Compound; System; Method; Remark; Quadrupole coupling constant C_Q of ¹¹⁵In [MHz]; Quadrupole asymmetry parameter η
amorphous phase of In-Ga-Zn-O with 10:1:1 cation stoichiometry; "In atom (bonded to 5 O; to 6 O without the defect; 3.90 Å from the defect) at interstitial H (charge -1; as a hydroxyl; nearest metals In at 2.5 Å, In at 2.7 Å, In at 2.8 Å, Ga at 2.8 Å and Ga at 2.9 Å)"; r2SCAN meta-GGA; "such values missed their lab check, which had only other elements; a learned potential made the glass; it may ionize in a larger cell; metals trap two of the electrons, and in HSE06 such forms are almost never as stable as charge +1"; -304; 0.49